DFT results

| crystal | space group | method | calculated band gap [eV] |
|---|---|---|---|
| ordered Mg$_{0.75}$Cd$_{0.25}$Se | P-43m | GW (G0W0@r2SCAN) | 3.79 |
| V$_{4}$O$_{5}$F$_{7}$ | P2$_{1}$ | HSE06 hybrid DFT | 2.84 |